First-principles data

Within HSE06 (partly with r²SCAN force constants) + T-matrix, molybdenum on the silicon site (MoSi) in zinc blende SiC (neutral charge state, spin magnetic moment 2 μ_B) (remark: not checked against measurements; leaves out scattering by the defect's spin or reorientation; from a small supercell, whose images affect the defect strongly) is found to have a frequency of resonant phonon scattering of 4.3 THz.